First-principles data

At the r2SCAN level, Al1 Ca4 Ge3 (Pmm2, No. 25) shows a maximum ρλ over the transport axes of 239 ×10⁻¹⁶ Ω m². According to r2SCAN, Ge3 Ir4 La2 Sc1 (P-4m2, No. 115) has an occupation n_5d per La atom of 2.1, an EF-referenced center of mass of the occupied La 5d partial DOS of -2.82 eV, an occupation n_4f per La atom of 0.2, an EF-referenced center of mass of the occupied La 4f partial DOS of -2.10 eV, an occupation n_3d per Sc atom of 1.8 and an EF-referenced center of mass of the occupied Sc 3d partial DOS of -2.51 eV. At the r2SCAN level, Cu1 Mg1 Rh1 Y1 (F-43m, No. 216) shows an Y 4d projected DOS at the Fermi level (states/eV per Y atom) of 1.02, a Rh 4d projected DOS at the Fermi level (states/eV per Rh atom) of 0.54 and a Cu 3d projected DOS at the Fermi level (states/eV per Cu atom) of 0.078. At the r2SCAN level, Li4SeS (I41/amd) shows a r²SCAN energy gap without spin-orbit interaction of 3.62 eV. At the r2SCAN+rVV10 level, La2 Na3 Pr1 Te6 (C2/m, No. 12) shows a Pr–Te nearest-neighbor distance of 3.20 Å, a La–Te nearest-neighbor distance of 3.22 Å and a Na–Te nearest-neighbor distance of 3.25 Å. According to r2SCAN, TmRe2 (P63/mmc) has an unscreened Drude plasma frequency ħω_p of 4.20 eV, an unscreened plasma energy (minimum over polarisation directions) of 3.98 eV, a −ε′/ε″ (633 nm) of 0.24, a solar energy absorption of an opaque layer of 36 %, a T_vis of a 10 nm film of 18 % and a ⟨ε2^inter⟩ (800–2500 nm) of 53. According to r2SCAN, Ag2 Sr3 Zn9 (Immm, No. 71) has an occupation n_4d per Ag atom of 9.9, an EF-referenced center of mass of the occupied Ag 4d partial DOS of -5.05 eV, an occupation n_3d per Zn atom of 10 and an EF-referenced center of mass of the occupied Zn 3d partial DOS of -7.41 eV. At the r2SCAN+rVV10 level, Pb2US4 (Pbam) shows a magnetization M of 0.29 μ_B/atom. According to r2SCAN, Cu4 Si4 Zr3 (Immm, No. 71) has an ε2^inter(0.5 eV) of 41, an ε2^inter(0.75 eV) of 22, an ε2^inter(1 eV) of 21, an ε2^inter(1.25 eV) of 19, an ε2^inter(1.5 eV) of 17 and an ε2^inter(2 eV) of 20. According to r2SCAN+U, TlFe(PO4)2 (C2/m) has a largest sphere-integrated spin magnetic moment of 4.00 μ_B. At the r2SCAN level, eta-Zr₄Ru₂N shows an elastic constant C11 of 300 GPa, an elastic constant C12 of 129 GPa and an elastic constant C44 of 83.2 GPa. According to r2SCAN, Fe1 P2 Zr2 (C2/m, No. 12) has a DOS(EF) of 0.20 per eV per atom.